Computed values

HSE06@PBE predicts that thortveitite-type In2Ge2O7(110) surface (10.6 Å film) has a theoretical band gap of 3.2 eV. When bulk In2Ge2O7 (C2/m) is measured, the band gap is 4.43 eV.
HSE06@PBE gives a sheet of InGaS2 in P-3m1 (2 layers) a theoretical band gap of 2.3 eV.
DFT-LDA predicts that Al3 Ir1(010) surface in No. 12 (8.7 Å film) has a theoretical band gap of 0.0 eV.
HSE06@PBE predicts that Bi1 Br1 Cd1 S2(100) surface in No. 12 (13.3 Å film) has a theoretical band gap of 1.8 eV.
HSE06@PBE gives Bi2 S2 Se1 in No. 10 a theoretical band gap of 0.8 eV.
r²SCAN gives β-tin Si(001) surface in No. 141 (10.6 Å film) a theoretical band gap of 0.0 eV. Measurements on bulk Si (phase not stated) find a band gap of 1.1 eV (indirect, bulk).
GGA-PBEsol gives a thin film exposing the (100) face of Hf1 Si1 (about 14 Å thick, with Sc for the outermost Hf) a theoretical band gap of 0.0 eV.
PBE+D3 predicts that Br2 Cd1 Cl6 Zn3 in No. 156 has a theoretical band gap of 3.1 eV.